With optB86b-vdW, we obtain for orthorhombic LaTe$_3$ (No. 63) a volume of 32 Å³/atom.